Simulation summary

β-Si3N4(0001) surface with 6.0 NH2 and 6.0 NH groups per nm², etch step (*N)2SiF2 + HF(g) + NH3(g) → (*N)SiF3 + *NH + NH3(g) (HF breaking the Si-N back bond, with NH3 as the proton's relay; once the site has reacted with 1 HF; the site also has a dative bond to *NH2), simulation cell with a 1.50 nm² cross-section parallel to the surface by RPBE//r²SCAN+rVV10 (remark: not checked against measurements; other bonds change too) -> most favorable ΔEr among the sites examined, with reactants and products both at infinite separation -1.49 eV
otherwise clean (10-10)-oriented AlN surface, reaction H2O(g) + C2H5* → OH* + C2H6(g) (exchange with a surface group; the molecule's H atom bonds to the surface group's C atom, and the rest of the molecule stays on the surface) at a surface Al atom, neighbouring N site occupied by H, cell area 1.23 nm² by r²SCAN+rVV10 (remark: not checked against measurements) -> reaction energy with both reactants and products at infinite separation -1.30 eV
Hf2Si2O5N2 in non-crystalline form, reaction Si-N + H2 → Si-H + H-N of one molecule with one Si-N bond, for one typical Si–N bond of length 1.69 Å, Si bound to 2 O and 2 N, departing N bound to 3 Si, Si–N–Si angles of 120° and 151° to this bond by r²SCAN+rVV10 (remark: this method missed its lab check on reaction energies; a learned potential made the glass; other bonds change too; the search is unsure in glasses with a metal; the attacked bond doesn't fully break) -> reaction energy ΔE referenced to the isolated molecule and the bare glass, negative if favorable 1.47 eV
surface step Mo(CH3)Cl4* + H* → MoCl4* + CH4* on the (111) face of molybdenum by optB88-vdW//rev-vdW-DF2 (remark: this method puts whole depositions too far uphill) -> ΔE_rxn (species adsorbed separately) 0.30 eV